We ran PBEsol on Ti₂HfCN₂ in Imm2, #44 and found that its lattice constant a is 3.080 Å, its lattice constant b is 4.336 Å, its lattice constant c is 9.247 Å, its density is 8.451 g/cm³ and its mean distance to the nearest neighbour is 2.134 Å.